Computed values

chromium boride CrB$_{3}$ (R-3m, no. 166), with the lattice vectors of WB$_{3}$
functional: PBEsol+DMFT
largest long-lived d-shell local moment in the paramagnetic state: 0.360 μ_B
largest instantaneous d-electron local moment: 2.000 μ_B

Heusler MnRu$_{2}$Sb
functional: PBEsol+DMFT
largest long-lived d-shell local moment in the paramagnetic state: 3.697 μ_B
largest instantaneous d-electron local moment: 3.833 μ_B

L12 GeMn$_{3}$ (Pm-3m, no. 221), +2% equibiaxial strain in (001), other strain components zero
functional: PBEsol+DMFT
largest long-lived d-shell local moment in the paramagnetic state: 3.099 μ_B
largest instantaneous d-electron local moment: 3.377 μ_B

TaCo2Ni (P4/mmm)
functional: PBEsol+DMFT
largest long-lived d-shell local moment in the paramagnetic state: 0.243 μ_B
largest instantaneous d-electron local moment: 1.432 μ_B
mass enhancement factor: 1.533

vanadium molybdenum nitride VMoN (P4/nmm, no. 129), with the lattice vectors of TaMoN
functional: PBEsol+DMFT
largest long-lived d-shell local moment in the paramagnetic state: 0.443 μ_B
largest instantaneous d-electron local moment: 1.855 μ_B
mass enhancement factor: 1.453

Pd6AgAu3In2 (Cm)
functional: PBEsol+DMFT
largest long-lived d-shell local moment in the paramagnetic state: 0.011 μ_B
largest instantaneous d-electron local moment: 0.651 μ_B
mass enhancement factor: 1.017

tetragonal TiBaN2 (I-42d, #122), at a pressure of 20 GPa
functional: PBEsol+DMFT
largest long-lived d-shell local moment in the paramagnetic state: 0.039 μ_B
largest instantaneous d-electron local moment: 1.388 μ_B

lithium scandium nickel germanide LiScNiGe (F-43m, no. 216), with the lattice vectors of LiScNiSi
functional: PBEsol+DMFT
largest long-lived d-shell local moment in the paramagnetic state: 0.000 μ_B
largest instantaneous d-electron local moment: 0.987 μ_B